compound	system	theory	remark	33 component of the piezoelectric stress tensor e [C/m2]	31 component of the piezoelectric stress tensor e [C/m2]	32 component of the piezoelectric stress tensor e [C/m2]	15 component of the piezoelectric stress tensor e [C/m2]	24 component of the piezoelectric stress tensor e [C/m2]
polar orthorhombic (Pca21) Hf0.5Zr0.5O2 with Gd on 6.25% of the cation sites and compensating vacancies on 1.56% of the O sites	(001) film at -1% biaxial strain, one quasi-random Hf15Zr15Gd2O63 cell, single domain, axis 1 the long one and 3 along the polarization as counted from fluorite	r2SCAN+rVV10	not checked against measurements	-1.27	-0.98	-1.66	-0.09	0.72